First-principles data

compound, symmetry, case, functional, remark, result
monoclinic HfO₂(-111) hydroxylated to 2.3 bridged and 2.3 terminal OH groups/nm², -, "surface O atom (bonded to H and Hf, and to Si of the adsorbate; 0.1 Å above the adsorbate-free surface's top heavy atom) beside intact adsorbed Si(OEt)4, surface coverage 0.76 nm⁻²", r2SCAN on r2SCAN+rVV10 geometries, -, "initial-state Bader charge of O (no core hole) -1.38 e; net Bader charge of the core-ionized oxygen atom, core-hole charge included -0.85 e"
H interstitial in amorphous In-Zn-O (In:Zn = 1:5), -, "E_F at CBM, ½H₂ as reference state, 150-atom structure no. 5", HSE06 (relaxed in HSE06), a learned potential made the glass; not checked against measurements, "formation energy at the most stable site in charge state +1 -0.98 eV; most-stable-site formation energy (charge -1, only hydridic H counted at -1) 0.76 eV"
gaseous SiI(NMe2)2, -, name: bis(dimethylamido)iodosilicon, B2GP-PLYP-D3(BJ)//ωB97X-D3(BJ), not checked against measurements, IP_vert 6.87 eV; adiabatic ionization energy 5.68 eV; vertical EA 0.87 eV; electron affinity (adiabatic) 1.90 eV; anion vertical detachment energy 2.74 eV
gas-phase dissociative electron attachment e⁻ + AlH3(PMe3) → AlH3⁻ + PMe3, -, -, PBE0-D3(BJ)//ωB97X-D3(BJ), not checked against measurements, thermochemical reaction threshold ΔE(0 K) 0.75 eV
rutile TiO2 with 1 Sn for Ti in 8 formula units, -, "(110) film clamped to the lattice of SnO2, space group Cm, the ideal rutile cell's axes a ≤ b, single domain at 0 K and fixed strain", r2SCAN+rVV10 with PBEsol's Born charges and ε∞, "this method missed its lab check; the cell is polar, so this may be a frozen ferroelectric's response; undoped rutile TiO2 comes out much too soft", mean static dielectric constant ε_0 68.9; zero-frequency dielectric constant for E ⊥ film plane 74.9; a-axis static dielectric constant 62.8; static permittivity in the b direction 62.8; c-axis static κ 81.1
the gas-phase dissociative electron attachment e⁻ + Si(nBu)F3 → SiF3⁻ + nBu, -, -, ωB97M-V//ωB97X-D3(BJ), not checked against measurements, thermochemical reaction threshold ΔE(0 K) 1.74 eV
P substituting for Al at the coincidence interface of NiAl(110) with Ta-terminated WC-type TaN(0001), -, "one solute atom per 1.51 nm², matched at 13:20 surface cells, rotated by 16.1°, TaN strained by 1.5% and -0.6%", GGA-PBEsol, "the same calculation in r2SCAN missed its lab check; an idealized interface, with no sites tried inside the TaN; the conductor would break within itself first", "Rice-Wang change in cleavage work per impurity atom (negative when embrittling), impurity left on the TaN side of the cleaved interface 0.81 eV"
Si2ON2, Cmc21, Mg on Si's site, DD-RSH-CAM, a charge may not be stable; the host's gap may be too wide, (1+/0) CTL above the VBM 1.38 eV; (1+/0) CTL below the CBM 6.73 eV
gas-phase reaction Hf(NMe2)3(NSi2H6) → Hf(NMe2)3 + NSi2H6, -, NSi2H6: disilylamido, a collision-limit estimate on ωB97M(2)//PBE0-D3(BJ), not checked against measurements, log10 of the upper limit to the high-pressure-limit rate constant (s⁻¹) at 200 °C -35.5; log10 of the upper limit to the high-pressure-limit rate constant (s⁻¹) at 300 °C -25.9; log10 of the upper limit to the high-pressure-limit rate constant (s⁻¹) at 400 °C -19.1
SiHI₃(a) → SiI₃(a) + H(a) on the Cu(111) facet, -, -, rev-vdW-DF2, this method missed its lab check; it probably has a faster way to split; no saddle was found on the path; further bonds break past the saddle, "barrier along the proposed path, relative to the adsorbed reactant 0.18 eV; peak energy of the proposed reaction pathway with respect to the gaseous reactant -0.68 eV"
α-cristobalite SiO₂(101) with 4.9 Q³ silanols/nm², -, "N atom (in a molecule with no bond to the surface; bonded to 2 C; accepting an H bond from O) of intact adsorbed pyridine, surface coverage 0.61 nm⁻²", r2SCAN ΔSCF on r2SCAN+rVV10 geometries, not checked against measurements, core-level N 1s binding-energy shift (relative to N bonded to 2 C in gaseous pyridine) 0.47 eV; initial-state part of the N 1s shift (relative to N bonded to 2 C in gaseous pyridine) 1.30 eV; final-state (screening) part of the N 1s shift (relative to N bonded to 2 C in gaseous pyridine) -0.83 eV
gas-phase dissociation InMeEt → InEt + CH3, -, -, B2GP-PLYP-D3(BJ)//ωB97X-D3(BJ), not checked against measurements, BDE(0 K) 1.05 eV